Computed values

According to rev-vdW-DF2, AlF2 adsorbed on Ru(0001) (remark: this method missed its lab check) has a formation energy w.r.t. Al(s) + HF(g) + H2(g) of -4.00 eV.